Calculated properties

With r2SCAN, we obtain for CaCu4In8 (I4/mmm) a mean interband ε″ (800–2500 nm) of 75.
With r2SCAN, we obtain for Ca2Os2Ge2C (C2/m) a mean interband ε″ (800–2500 nm) of 17.
Calculations on La2Ni3AlSn4 (P-4m2) with r2SCAN yield a mean interband ε″ (800–2500 nm) of 22.
With r2SCAN, we obtain for trigonal TiTa₃Ga₂C₂ (titanium tantalum gallium carbide) (P3m1) a mean interband ε″ (800–2500 nm) of 29.
Calculations on hexagonal Sc-Zr-Cu-Ga compound ScZrCu₄Ga₂ (P-6m2) with r2SCAN yield a mean interband ε″ (800–2500 nm) of 23.
Calculations on hexagonal Sr₂NiCuSb₂ (strontium nickel copper antimonide) (P-6m2) with r²SCAN+rVV10 yield a mean interband ε″ (800–2500 nm) of 11.
Calculations on tetragonal CsRhIrSb₂ (cesium rhodium iridium antimonide) (I-4m2) with r²SCAN+rVV10 yield a mean interband ε″ (800–2500 nm) of 7.5.
Calculations on PdCu2AgAu (C2/m) with r2SCAN yield a mean interband ε″ (800–2500 nm) of 17.
With r2SCAN, we obtain for hexagonal Ca-La-Pd compound CaLaPd₆ (P-6m2) a mean interband ε″ (800–2500 nm) of 25.
With r2SCAN, we obtain for tetragonal Nb-V-Ga compound Nb₂VGa₂ (P4/mbm) a mean interband ε″ (800–2500 nm) of 36.
Calculations on tetragonal Ti-Pd-Zn-Ga compound TiPd₄Zn₂Ga (P4/mmm) with r2SCAN yield a mean interband ε″ (800–2500 nm) of 26.
Calculations on hexagonal Mg-Co-Al compound MgCo₂Al₉ (P6/mmm) with r2SCAN yield a mean interband ε″ (800–2500 nm) of 33.
Calculations on tetragonal Ca-Pt-Sn compound CaPtSn₃ (I4mm) with r2SCAN yield a mean interband ε″ (800–2500 nm) of 40.
With r2SCAN, we obtain for orthorhombic RhPd₂PtGe₂ (rhodium palladium platinum germanide) (Pmc2₁) a mean interband ε″ (800–2500 nm) of 37.
Calculations on tetragonal Cu-Ag compound Cu₃Ag₄ (I4/mmm) with r2SCAN yield a mean interband ε″ (800–2500 nm) of 10.
Calculations on orthorhombic Pd-Ga compound Pd₅Ga (Cmmm) with r2SCAN yield a mean interband ε″ (800–2500 nm) of 49.
Calculations on tetragonal Ru₂BaBP (I4mm) with r2SCAN yield a mean interband ε″ (800–2500 nm) of 16.
Calculations on monoclinic Ag₄Te₂S (C2/m) with r2SCAN yield a mean interband ε″ (800–2500 nm) of 7.2.
With r2SCAN, we obtain for orthorhombic Zr-Cd-In compound Zr₂CdIn (Cmmm) a mean interband ε″ (800–2500 nm) of 26.
Calculations on orthorhombic In₂Pt₂RhY₃Ge (Amm2) with r2SCAN yield a mean interband ε″ (800–2500 nm) of 25.
Calculations on orthorhombic Ag-Zn-Al compound Ag₇Zn₂Al₂ (Imm2) with r2SCAN yield a mean interband ε″ (800–2500 nm) of 36.
With r2SCAN, we obtain for rhombohedral Ti₂AuC (titanium gold carbide) (R-3m) a mean interband ε″ (800–2500 nm) of 49.
With r2SCAN, we obtain for Ru2SnGe (P4/mmm) a mean interband ε″ (800–2500 nm) of 24.
With r2SCAN, we obtain for hexagonal LaNi₃PtB (lanthanum nickel platinum boride) (P6/mmm) a mean interband ε″ (800–2500 nm) of 36.
With r2SCAN, we obtain for rhombohedral La₂AuAl₆Si₄ (lanthanum gold aluminum silicide) (R-3m) a mean interband ε″ (800–2500 nm) of 16.
Calculations on Cu2Ag3Au2 (Cmmm) with r2SCAN yield a mean interband ε″ (800–2500 nm) of 30.
Calculations on tetragonal Sc-Zr-Pd-In compound ScZrPdIn (P4mm) with r2SCAN yield a mean interband ε″ (800–2500 nm) of 32.
With r2SCAN, we obtain for rhombohedral Ba-Pd-Zn-In compound Ba₂Pd₆ZnIn (R-3) a mean interband ε″ (800–2500 nm) of 32.
Calculations on tetragonal Pd-Ga-Bi compound Pd₁₅GaBi₄ (P4/mmm) with r2SCAN yield a mean interband ε″ (800–2500 nm) of 32.
Calculations on monoclinic Zr-Pd-Cu compound Zr₃Pd₄Cu₂ (C2/m) with r2SCAN yield a mean interband ε″ (800–2500 nm) of 24.
With r2SCAN, we obtain for tetragonal Hf-Ni-Rh compound HfNiRh₂ (P4/mmm) a mean interband ε″ (800–2500 nm) of 32.
With r2SCAN, we obtain for tetragonal Th₈Al₄H₁₁ (thorium aluminum hydride) (P-42m) a mean interband ε″ (800–2500 nm) of 42.